{"compound": "CaIr4La2Mg3", "space_group": "C222, #21", "method": "GGA-PBEsol", "D(E) averaged from about 0.2 eV below to about 0.2 eV above EF [states/eV per atom]": 0.422}
{"compound": "NpPd2Si2", "space_group": "I4/mmm, #139", "method": "PBEsol+SOC", "remark": "not the ground state", "D(E) averaged from about 0.2 eV below to about 0.2 eV above EF [states/eV per atom]": 1.553, "largest on-site spin moment [Bohr magnetons]": 3.089, "magnitude of the largest atomic orbital magnetic moment [Bohr magnetons]": 3.131}